Calculated properties

Formula; Space group; Functional; Shear modulus [GPa]; E [GPa]
orthorhombic Bi₃Ni₄; Cmcm; r²SCAN+rVV10; 40; 107
rhombohedral In₇KS₁₄Tl₆; R3̄; r²SCAN; 26; 67